DFT results

| Crystal | Space group | Case | Functional | Remark | Result | lab value |
|---|---|---|---|---|---|---|
| ordered AlP0.5As0.5(11-20) surface | R3m, no. 160 | thickness t = 9.9 Å | DFT (PBE) | - | surface formation energy 0.8 J/m^2 | - |
| ordered Sn0.5Ge0.5O2(010) surface | Cmmm, no. 65 | thickness t = 6.6 Å | SCAN | - | calculated E_g 1.6 eV | - |
| ordered Ga0.5In0.5As0.5Sb0.5(11-20) surface | P3m1, no. 156 | thickness t = 8.7 Å | DFT (PBEsol) | doubtful: it includes the strain energy of another functional's geometry | surface formation energy 0.5 J/m^2 | - |
| Pt | Fm-3m | (001) surface, 6.0 Å film | WC | - | calculated E_g 0.0 eV | bulk Pt (Fm-3m): band gap = 0 eV (a metal, no gap) |
| rock-salt rubidium bromide(001) surface | - | thickness t = 10.2 Å | SCAN | doubtful: it includes the strain energy of another functional's geometry | surface formation energy 0.1 J/m^2 | - |
| vacancy-ordered double perovskite cesium hexabromoplatinate(IV) | - | (110) face, thickness t = 15.6 Å | DFT (PBE) | - | ionization energy 6.4 eV | - |
| NiPdGeSi(110) surface | Pmm2, no. 25 | thickness t = 9.3 Å | DFT (PBEsol) | - | mean NN distance 2.396 Å; distance between the top and bottom atomic planes of the slab 7.200 Å; shortest interatomic distance d_min 2.335 Å | - |
| PtPdSi2 | P21/m | - | DFT-LDA | - | shortest interatomic distance d_min 2.407 Å | - |
| H4FeMnO4 | P2/m | sheet, 1 layer | PW91 | not the ground state | net spin moment 0.9 μB/atom | - |
| WSeTe | P-3m1 | - | PBE+D3(BJ) | - | a-axis length 3.382 Å; unit-cell parameter c 13.25 Å; crystal density 9.879 g/cm3; mean NN distance 2.601 Å; mean layer spacing 6.626 Å | - |
| Ga2AlAs3 | P3m1 | (11-20) surface, 4.1 Å film | DFT (PBE) | - | conduction band minimum below the vacuum level 3.6 eV | - |
| ordered TiSe0.5S1.5 | - | ultrathin sheet | DFT (PBE) | - | mean NN distance 2.434 Å; vertical distance between the top and bottom atoms 3.152 Å; a-axis length 3.380 Å; cell length b 5.850 Å; S–neighbour distance averaged over the 3 closest atoms 2.445 Å; Se–neighbour distance averaged over the 3 closest atoms 2.601 Å | - |
| zinc-blende boron nitride(110) surface | - | thickness t = 12.8 Å | DFT (PBE) | - | conduction band minimum below the vacuum level 4.2 eV | BN (cubic, F-43m): electron affinity = -0.3 eV |
| ordered PbS0.5Se0.5 | R-3m, no. 166 | - | DFT-LDA | doubtful: it includes the strain energy of another functional's geometry | E_form -0.5 eV atom⁻¹ | - |
| rock-salt yttrium monoantimonide(001) surface | - | thickness t = 18.4 Å | r2SCAN+rVV10 | - | calculated E_g 0.0 eV | - |
| C (carbon) | R-3m, no. 166 | ultrathin sheet, thickness of 2 layers | r2SCAN+rVV10 | doubtful | E_vac − E_F 4.3 eV | C (graphene): work function = 4.5 eV (monolayer, pristine, undoped) |
| Sr2Ca2SnGe | Pmn21 | - | PET-OMat-S (machine-learned potential) | - | V/N 33 Å3/atom | - |
| aluminum tin oxide (Al4SnO8) | C2/m, no. 12 | Va_{Al} (q = 0) (4-fold site), 39-atom simulation cell, with respect to the elemental phases | r2SCAN+D3(BJ) | - | ΔE_f 13.1 eV | - |
| ordered InP0.5As0.5 | P-4m2, no. 115 | Sn_{As}, doped with 12.5% tin | PBEsol+D3(BJ) | - | calculated energy of the lowest unoccupied state relative to the highest occupied state 0.000 eV | - |
| HgCd2SeTe2 | P3m1, no. 156 | - | PBE+D3(BJ) | - | E_form -0.3 eV atom⁻¹ | - |
| ordered Sn0.375Ge0.625 | R3, no. 146 | - | rev-vdW-DF2 | - | D(E) averaged from about 0.4 eV below to about 0.4 eV above E_F 0.416 states/eV per atom | - |
| 2H-aluminium phosphide | - | - | DFT (PBEsol) | - | V/N 21 Å3/atom | - |
| intermetallic IrCoAl2 | - | film with its surfaces parallel to the (110) planes, ca. 8 Å thick, outermost aluminum exchanged for titanium | r2SCAN meta-GGA | - | D(E) averaged from about 0.2 eV below to about 0.2 eV above E_F 0.751 states/eV per atom | - |
| Cd2P3I | C2/c | (001) surface, 7.4 Å film | PBE+D3(BJ) | doubtful: it includes the strain energy of another functional's geometry | surface formation energy 0.9 J/m^2 | - |
| ordered W0.5Mo0.5Se1.5Te0.5 | P3m1, no. 156 | Va_{Se} (q = 0) (site 2 of 3), 24-atom supercell | HSE06@PBE | - | calculated largest spacing between adjacent energy levels near the Fermi level 0.843 eV; calculated energy of the lowest unoccupied state relative to the highest occupied state 0.843 eV | - |
| L12 AgPt3 | Pm-3m | (111) surface, 6.8 Å film | DFT (PBEsol) | - | E_vac − E_F 5.5 eV | - |
| ordered PdGe0.5Si0.5(010) surface | Pmc21, no. 26 | thickness t = 6.3 Å | DFT (PBE) | - | E_vac − E_F 4.3 eV | - |
| Si4Ge3C | P-43m, no. 215 | C_{i} (q = 0), 32-atom simulation cell, with respect to the elemental phases | DFT (PBEsol) | doubtful: it includes the strain energy of another functional's geometry | ΔE_f 2.2 eV | - |
| HfSiO4 | P-421m | (100) surface, 6.7 Å film | DFT (PBEsol) | - | surface formation energy 0.9 J/m^2 | - |
| Al12P9Sb2As | Cm, no. 8 | Va_{P} (q = 0) (site 4 of 6), 24-atom simulation cell, with respect to the elemental phases | DFT-LDA | doubtful | ΔE_f 4.1 eV | - |
| MnFePBr | Pmm2 | sheet, 4 layers | rVV10 | - | mean NN distance 2.343 Å; vertical distance between the top and bottom atoms 20.84 Å; mean layer spacing 5.863 Å | - |
| HgBa2Ca2Cu3O8 | P4/mmm | neutral Cu-on-Ca antisite, 32-atom cell | DFT (PBE) | - | mean outward relaxation of the nearest neighbours around the defect 0.030 Å; maximum host-atom displacement 0.228 Å | - |